Within WC, a (010)-oriented InGeTe3 surface in P21/m (8.5 Å slab) is found to have a near-Fermi-level density of states (DOS, window half-width ≈ 0.2 eV) of 0.464 states/eV per atom. a (110)-oriented Ti4RhAg surface in P4/mmm (6.4 Å slab) was studied in optB88-vdW, where its calculated E_g equals 0.00 eV. A (010) surface slab of WIrCo2 (approximately 9 Å in thickness, {10-10}-oriented in the parent hexagonal frame, ruthenium in place of the outermost iridium) was studied in PBEsol+DMFT, where its largest local d moment surviving at long times in the paramagnet equals 0.394 μB, its maximum instantaneous local moment of a d shell equals 1.594 μB and its mass enhancement m*/m equals 1.443. A neutral O monovacancy in Sc5O2 in P-1 (28-atom cell, Sc-rich growth conditions) was studied in PET-MAD-S 1.6 (machine-learned potential), where its energy of formation equals 0.32 eV. NbSiBi in P4/nmm was studied in PBEsol, where its near-Fermi-level density of states (DOS, window half-width ≈ 0.4 eV) equals 0.312 states/eV per atom. The neutral Ti self-interstitial in MgTi4O8 in I-4m2 (periodic cell with 26 atoms) was studied in HSE06 (remark: doubtful: a missing or small moment may come from starting with too little spin, or none), where its near-Fermi-level density of states (DOS, window half-width ≈ 0.4 eV) equals 0.145 states/eV per atom. The (010) surface of Ag2Se in Pnma (4.8 Å film) was studied in PBEsol, where its calculated min. direct gap equals 1.994 eV. Measurements on bulk Ag2Se (P212121) find a band gap of 0.07 eV (approximate). Hf incorporated on the Cu sublattice (site 1 of 2) in kesterite CZGS in I-4 (1 of 10 replaced) was studied in r2SCAN+D3(BJ) (remark: doubtful: it includes the strain energy of another functional's geometry), where its energy of substitution equals 0.59 eV. A neutral S-on-Sn antisite in a sheet of HfSnSSe3 (24-atom cell) was studied in HISS (remark: doubtful), where its VBM depth below vacuum equals 6.80 eV. Within BEEF-vdW, neutral H in an interstitial position in NbWMo2 in P4/mmm (periodic cell with 32 atoms) is found to have a near-Fermi-level density of states (DOS, window half-width ≈ 0.4 eV) of 0.492 states/eV per atom. Within r2SCAN+rVV10, a (101)-oriented TaIr surface in I41/amd (10.6 Å slab) is found to have a specific surface energy of 3.62 J m⁻². A sheet of Sc3CF3 in R-3 (1 layer) was studied in rVV10, where its formation energy equals -2.53 eV atom⁻¹.